DFT results

| formula | space group | theory | modulus of hydrostatic compression [GPa] |
|---|---|---|---|
| scandium rhodium silicide (Sc3RhSi3) | Pnma | r2SCAN | 126 |